Computed values

BaCu9Ge4(001) (I4/mcm, No. 140) was studied in r2SCAN, where its work function equals 2.9 eV.